1. α-cristobalite SiO2(101) with 4.9 single silanols per nm², C atom (in C6H16NSi; bonded to 3 H and Si; one of 2 alike) of the adsorbed product of the step O-H* + SiMe3(NEt2) → O-SiMe2(NEt2)* + CH4, coverage 0.61 per nm²: r2SCAN on r2SCAN+rVV10 geometries (remark: the product may have lower forms) ground-state Bader charge of C -0.78 e, Q$_{Bader}$ of C (final state, incl. core-hole charge) -1.43 e, Bader electrons gained by the adsorbate upon core-hole creation (overestimates the charge transfer) 0.08